1. biaxially strained (+1.5%) clean Ge(001)-(2×1), reaction SiH4(g) → SiH3* + H* (dissociative adsorption) at the two atoms of one dimer (bare Ge and bare Ge), slab model with a 2.64 nm² lateral cell: transition-state theory on RPBE//r2SCAN+rVV10 (remark: r2SCAN+rVV10 missed its lab check on barriers) log10(rate/s⁻¹) per free site from the gas at 1 Torr, 300 °C -3.4, log10(rate/s⁻¹) per free site from the gas at 1 Torr, 400 °C -2.4, log10(rate/s⁻¹) per free site from the gas at 1 Torr, 500 °C -1.7
2. H-passivated 4H-SiC(0001̄), reaction SiCl2(g) + H* → SiHCl2* (insertion in a surface bond) at a surface C atom, slab model with a 0.98 nm² lateral cell: transition-state theory on HSE06-D3(BJ)//r2SCAN+rVV10 (remark: not checked against measurements) log10(rate/s⁻¹) per free site from the gas at 1 Torr, 1100 °C -2.6, log10(rate/s⁻¹) per free site from the gas at 1 Torr, 1350 °C -1.8, log10(rate/s⁻¹) per free site from the gas at 1 Torr, 1600 °C -1.1, log10 of the surface reaction rate constant in s⁻¹, starting from the adsorbed state, at 1100 °C 5.7, log10 of the surface reaction rate constant in s⁻¹, starting from the adsorbed state, at 1350 °C 6.7, log10 of the surface reaction rate constant in s⁻¹, starting from the adsorbed state, at 1600 °C 7.5
3. chlorine-passivated silicon (111) surface, reaction SiCl2(g) + Cl* → SiCl3* (insertion in a surface bond) at a surface Si atom, slab model with a 1.15 nm² lateral cell: transition-state theory on RPBE//r2SCAN+rVV10 (remark: not checked against measurements) log10(rate/s⁻¹) per free site from the gas at 1 Torr, 400 °C -12.7, log10(rate/s⁻¹) per free site from the gas at 1 Torr, 600 °C -9.6, log10(rate/s⁻¹) per free site from the gas at 1 Torr, 800 °C -7.6, log10(rate/s⁻¹) per free site from the gas at 1 Torr, 1000 °C -6.2
4. GaN(0001) with co-adsorbed H on surrounding sites, reaction GaH(g) + NH2* → NH(GaH2)* (insertion in a surface bond) at a surface Ga atom, three out of four top-layer atoms carry H, as does an Ga next to the site, 1.05 nm² simulation cell: transition-state theory on ωB97M-V//r2SCAN+rVV10 (remark: not checked against measurements; the surface rearranged as it relaxed) log10(rate/s⁻¹) per free site from the gas at 1 Torr, 1100 °C 2.2, log10 of the surface reaction rate constant in s⁻¹, starting from the adsorbed state, at 700 °C -1.3, log10 of the surface reaction rate constant in s⁻¹, starting from the adsorbed state, at 900 °C 1.2, log10 of the surface reaction rate constant in s⁻¹, starting from the adsorbed state, at 1100 °C 3.0
5. H-passivated Si₀.₇₅Ge₀.₂₅(001)-2×1, except at the reaction site, pseudomorphic to Si with −1.0% in-plane strain, reaction Si2H6(g) → SiH3* + SiH3* (dissociative adsorption) at the two atoms of one dimer (bare Ge and bare Ge), slab model with a 2.36 nm² lateral cell: transition-state theory on r2SCAN+rVV10 (remark: this method missed its lab check on barriers; one random arrangement of the alloy) log10(rate/s⁻¹) per free site from the gas at 1 Torr, 400 °C 1.4, log10(rate/s⁻¹) per free site from the gas at 1 Torr, 600 °C 1.5, log10(rate/s⁻¹) per free site from the gas at 1 Torr, 800 °C 1.6, log10(rate/s⁻¹) per free site from the gas at 1 Torr, 1000 °C 1.7, log10 of the surface reaction rate constant in s⁻¹, starting from the adsorbed state, at 400 °C 8.9, log10 of the surface reaction rate constant in s⁻¹, starting from the adsorbed state, at 600 °C 9.5
6. hydroxylated α-Al₂O₃ substrate, (0001) face, bridging OH site density 15.3 nm⁻², reaction O-H* + B2H6 → O-B2H5* + H2 (first ligand exchange), slab model with a 1.37 nm² lateral cell: transition-state theory on HSE06-D3(BJ)//r2SCAN+rVV10 (remark: r2SCAN+rVV10 missed its lab check on barriers; a lower path may exist; other bonds change too) log10(rate/s⁻¹) per free site from the gas at 1 Torr, 100 °C -16.6, log10(rate/s⁻¹) per free site from the gas at 1 Torr, 200 °C -12.7, log10(rate/s⁻¹) per free site from the gas at 1 Torr, 300 °C -10.1, log10(rate/s⁻¹) per free site from the gas at 1 Torr, 400 °C -8.3
7. α-cristobalite SiO₂(101) surface with a single-silanol density of 4.9 nm⁻², reaction O-ZrCl3* + H2O → O-ZrCl2(OH)* + HCl (co-reactant's ligand exchange; following O-H* + ZrCl4 → O-ZrCl3* + HCl; the grafted Zr is bonded to one O and one OH of the surface), slab model with a 1.63 nm² lateral cell: transition-state theory on RPBE//r2SCAN+rVV10 (remark: r2SCAN+rVV10 missed its lab check on barriers; the products lie above the transition state) log10(rate/s⁻¹) per free site from the gas at 1 Torr, 200 °C -0.5, log10(rate/s⁻¹) per free site from the gas at 1 Torr, 300 °C 0.1, log10(rate/s⁻¹) per free site from the gas at 1 Torr, 400 °C 0.6, log10 of the surface reaction rate constant in s⁻¹, starting from the adsorbed state, at 100 °C 3.9, log10 of the surface reaction rate constant in s⁻¹, starting from the adsorbed state, at 200 °C 6.0, log10 of the surface reaction rate constant in s⁻¹, starting from the adsorbed state, at 300 °C 7.3
8. clean (110) surface of InP, reaction H2S(g) → SH* + H* (dissociative adsorption; SH goes to the In atom and H to the P atom) at two bonded surface atoms (bare In and bare P), simulation box cross-sectional area: 1.47 nm2: transition-state theory on r2SCAN+rVV10 (remark: this method missed its lab check on barriers) log10(r/s⁻¹) per free site from the gas at 1 Torr and 400 °C 2.8, log10(r/s⁻¹) per free site from the gas at 1 Torr and 550 °C 2.8, log10(r/s⁻¹) per free site from the gas at 1 Torr and 700 °C 2.9, base-10 logarithm of the forward reaction rate constant (s⁻¹) from the adsorbed complex at 400 °C 7.1, base-10 logarithm of the forward reaction rate constant (s⁻¹) from the adsorbed complex at 550 °C 8.2, base-10 logarithm of the forward reaction rate constant (s⁻¹) from the adsorbed complex at 700 °C 9.0
9. rutile-structured SnO₂ (110) surface without adsorbates, etch step CH3F(g) → CH3 (on 1 O) + F (on 1 Sn) (CH3F breaking its C-F bond), simulation box with 1.29 nm² in-plane area: transition-state theory on rev-vdW-DF2//r2SCAN+rVV10 (remark: not checked against measurements; sensitive to the slab's thickness) log10(r/s⁻¹) for barrier crossing per vacant site from the gas at 1 Torr and 250 °C -4.6, log10(r/s⁻¹) for barrier crossing per vacant site from the gas at 1 Torr and 600 °C -1.7, log10 k (k in s⁻¹, reaction from the adsorbed state, 25 °C) -11.4, log10 k (k in s⁻¹, reaction from the adsorbed state, 250 °C) -1.5, log10 k (k in s⁻¹, reaction from the adsorbed state, 600 °C) 3.8
10. β-Si3N4(0001) with 6.0 NH2 and 6.0 NH per nm², reaction N-H* + HfI4 → N-HfI3* + HI (first ligand exchange), 1.50 nm² cell: transition-state theory on RPBE//r2SCAN+rVV10 (remark: r2SCAN+rVV10 missed its lab check on barriers; a lower path may exist; the products lie above the transition state) log10(rate/s⁻¹) per free site from the gas at 1 Torr, 200 °C -12.8, log10(rate/s⁻¹) per free site from the gas at 1 Torr, 300 °C -10.8, log10(rate/s⁻¹) per free site from the gas at 1 Torr, 400 °C -9.4
11. monolayer h-BN, etch step F2(g) → F (near the surface, with no covalent bond to it) + F (on 1 B) (F2 breaking its F-F bond), simulation box with 1.35 nm² in-plane area: transition-state theory on HSE06-D3(BJ)//r2SCAN+rVV10 (remark: not checked against measurements; a spin crossing wasn't calculated) log10(r/s⁻¹) for barrier crossing per vacant site from the gas at 1 Torr and 25 °C -4.3, log10(r/s⁻¹) for barrier crossing per vacant site from the gas at 1 Torr and 250 °C -1.0, log10(r/s⁻¹) for barrier crossing per vacant site from the gas at 1 Torr and 600 °C 0.9
12. clean amorphous InGaZnO₄ surface, etch step CH3F(g) → CH3 (on 1 O) + F (on 1 In and 1 Zn) (CH3F breaking its C-F bond), periodic surface cell, 1.16 nm² in area: transition-state theory on ωB97M-V//r2SCAN+rVV10 (remark: not checked against measurements; one patch of a glass that a learned potential made) log10(rate/s⁻¹) per free site, from the gas at 1 Torr and 250 °C -9.0, log10(rate/s⁻¹) per free site, from the gas at 1 Torr and 600 °C -4.5, log10 of the surface reaction rate constant in s⁻¹ at 25 °C, from the adsorbed state -19.8, log10 of the surface reaction rate constant in s⁻¹ at 250 °C, from the adsorbed state -6.2, log10 of the surface reaction rate constant in s⁻¹ at 600 °C, from the adsorbed state 1.0
13. hydroxylated monoclinic HfO2(-111), with 2.3 terminal OH and 2.3 bridging OH per nm², reaction O-MoCl4* + H2O → O-MoCl3(OH)* + HCl (co-reactant's ligand exchange; following O-H* + MoCl5 → O-MoCl4* + HCl; the grafted Mo is bonded to two O of the surface), 1.31 nm² cell: transition-state theory on RPBE//r2SCAN+rVV10 (remark: r2SCAN+rVV10 missed its lab check on barriers; a higher saddle may lie on the way; the barrier may be largely the molecule's release from another site) log10(rate/s⁻¹) per free site from the gas at 1 Torr, 300 °C -7.1, log10(rate/s⁻¹) per free site from the gas at 1 Torr, 400 °C -5.7, log10 of the surface reaction rate constant in s⁻¹, starting from the adsorbed state, at 100 °C -11.1, log10 of the surface reaction rate constant in s⁻¹, starting from the adsorbed state, at 200 °C -6.0, log10 of the surface reaction rate constant in s⁻¹, starting from the adsorbed state, at 300 °C -2.6, log10 of the surface reaction rate constant in s⁻¹, starting from the adsorbed state, at 400 °C -0.3
14. Si₀.₅Ge₀.₅(100)-(2×1) with one Cl per dimer atom, etch step (*Ge)(*GeCl)(*Si)SiCl + HCl(g) → (*GeCl)(*Si)SiCl2 + *GeH (HCl breaking the Si-Ge back bond), periodic surface cell, 1.22 nm² in area: transition-state theory on r2SCAN+rVV10 (remark: this method missed its lab check on barriers; one random arrangement of the alloy) log10(rate/s⁻¹) per free site, from the gas at 1 Torr and 25 °C -21.2, log10(rate/s⁻¹) per free site, from the gas at 1 Torr and 250 °C -10.9, log10(rate/s⁻¹) per free site, from the gas at 1 Torr and 600 °C -5.3, log10 of the surface reaction rate constant in s⁻¹ at 25 °C, from the adsorbed state -14.9, log10 of the surface reaction rate constant in s⁻¹ at 250 °C, from the adsorbed state -3.7
15. uncovered (110) surface of TiO₂ in the rutile structure, etch step PF3(g) → F (on 1 Ti) + PF2 (on 1 O and 1 Ti) (PF3 breaking its P-F bond), periodic surface cell, 1.15 nm² in area: transition-state theory on HSE06-D3(BJ)//r2SCAN+rVV10 (remark: not checked against measurements; sensitive to the slab's thickness) log10(rate/s⁻¹) per free site, from the gas at 1 Torr and 25 °C -5.2, log10(rate/s⁻¹) per free site, from the gas at 1 Torr and 250 °C -2.5, log10(rate/s⁻¹) per free site, from the gas at 1 Torr and 600 °C -0.8, log10 of the surface reaction rate constant in s⁻¹ at 25 °C, from the adsorbed state -3.3, log10 of the surface reaction rate constant in s⁻¹ at 250 °C, from the adsorbed state 3.3, log10 of the surface reaction rate constant in s⁻¹ at 600 °C, from the adsorbed state 6.9
16. bare monoclinic WO3(001), etch step CH3F(g) → CH3 (on 1 O) + F (on 1 W) (CH3F breaking its C-F bond), 1.08 nm² cell: transition-state theory on ωB97M-V//r2SCAN+rVV10 (remark: not checked against measurements) log10(rate/s⁻¹) per free site, from the gas at 1 Torr and 250 °C -10.8, log10(rate/s⁻¹) per free site, from the gas at 1 Torr and 600 °C -5.9, log10 of the surface reaction rate constant in s⁻¹ at 25 °C, from the adsorbed state -20.6, log10 of the surface reaction rate constant in s⁻¹ at 250 °C, from the adsorbed state -6.8, log10 of the surface reaction rate constant in s⁻¹ at 600 °C, from the adsorbed state 0.6
17. (100) surface of β-ZrF₄, ligand transfer F* + CCl4 → Cl* + CFCl3, which hands Cl to a top Zr atom (originally bonded to 6 F), periodic surface cell, 1.54 nm² in area: transition-state theory on ωB97M-V//r2SCAN+rVV10 (remark: r2SCAN+rVV10 missed its lab check on barriers; this method's largest rise lies between other states) log10(rate/s⁻¹) per free site, from the gas at 1 Torr and 150 °C -0.6, log10(rate/s⁻¹) per free site, from the gas at 1 Torr and 250 °C -0.2, log10(rate/s⁻¹) per free site, from the gas at 1 Torr and 350 °C 0.1, log10 of the surface reaction rate constant in s⁻¹ at 150 °C, from the adsorbed state 5.0, log10 of the surface reaction rate constant in s⁻¹ at 250 °C, from the adsorbed state 6.4, log10 of the surface reaction rate constant in s⁻¹ at 350 °C, from the adsorbed state 7.4
18. bare bixbyite In2O3(111), ligand transfer O* + CCl4 → O-CCl3* + Cl*, which hands Cl to a top In atom (originally bonded to 5 O), 1.78 nm² cell: transition-state theory on rev-vdW-DF2//r2SCAN+rVV10 (remark: not checked against measurements; a lower path may exist; the ligand ends on another atom) log10(rate/s⁻¹) per free site, from the gas at 1 Torr and 150 °C 2.6, log10(rate/s⁻¹) per free site, from the gas at 1 Torr and 250 °C 2.6, log10(rate/s⁻¹) per free site, from the gas at 1 Torr and 350 °C 2.6, log10 of the surface reaction rate constant in s⁻¹ at 150 °C, from the adsorbed state 6.5, log10 of the surface reaction rate constant in s⁻¹ at 250 °C, from the adsorbed state 7.8, log10 of the surface reaction rate constant in s⁻¹ at 350 °C, from the adsorbed state 8.7
19. chlorine-passivated germanium (001) surface with 2×1 periodicity, reaction GeH4(g) + Cl* → H* + GeH3Cl(g) (exchange with a surface group; the two bonds swap partners) at a surface Sn atom next to Ge, slab model with a 2.56 nm² lateral cell: transition-state theory on r2SCAN+rVV10 (remark: not checked against measurements) log10(rate/s⁻¹) per free site from the gas at 1 Torr, 300 °C -7.7, log10(rate/s⁻¹) per free site from the gas at 1 Torr, 400 °C -6.1, log10(rate/s⁻¹) per free site from the gas at 1 Torr, 500 °C -5.0
20. α-AlF₃(011̄2) at the pentacoordinated surface site, ligand transfer F* + SiCl4 → Cl* + SiFCl3, which hands Cl to a top Al atom (originally bonded to 5 F), periodic surface cell, 1.92 nm² in area: transition-state theory on HSE06-D3(BJ)//r2SCAN+rVV10 (remark: r2SCAN+rVV10 missed its lab check on barriers; the products lie above the transition state; this method's largest rise lies between other states) log10(rate/s⁻¹) per free site, from the gas at 1 Torr and 150 °C 3.6, log10(rate/s⁻¹) per free site, from the gas at 1 Torr and 250 °C 3.0, log10(rate/s⁻¹) per free site, from the gas at 1 Torr and 350 °C 2.6, log10 of the surface reaction rate constant in s⁻¹ at 150 °C, from the adsorbed state 8.3, log10 of the surface reaction rate constant in s⁻¹ at 250 °C, from the adsorbed state 8.9, log10 of the surface reaction rate constant in s⁻¹ at 350 °C, from the adsorbed state 9.4
21. F-covered monoclinic ZrO₂(1̄11), 18.0 F atoms/nm², ligand transfer F* + Si(CH3)4 → CH3* + SiF(CH3)3, which hands CH3 to a top Zr atom (originally bonded to 5 F and 3 O), periodic surface cell, 1.33 nm² in area: transition-state theory on ωB97M-V//r2SCAN+rVV10 (remark: r2SCAN+rVV10 missed its lab check on barriers; a higher saddle may lie on the way; a lower path may exist; other bonds change too; the products lie above the transition state; the starting site has a lower form; the surface is metastable, as it has a lower form) log10(rate/s⁻¹) per free site, from the gas at 1 Torr and 150 °C -13.0, log10(rate/s⁻¹) per free site, from the gas at 1 Torr and 250 °C -10.4, log10(rate/s⁻¹) per free site, from the gas at 1 Torr and 350 °C -8.7, log10 of the surface reaction rate constant in s⁻¹ at 150 °C, from the adsorbed state -7.0, log10 of the surface reaction rate constant in s⁻¹ at 250 °C, from the adsorbed state -3.6, log10 of the surface reaction rate constant in s⁻¹ at 350 °C, from the adsorbed state -1.3